First-principles data

interstitial Cl in amorphous InGaZnO4 (cooled at 3 K/ps), charge -1, as a chloride ion, with Cl bonded to Ga at 2.47 Å, In at 2.55 Å, Zn at 2.75 Å by r²SCAN (remark: a learned potential made the glass) => highest harmonic wavenumber of the defect's atoms, with the host held 261 cm-1, Bader charge of that Cl -0.67 e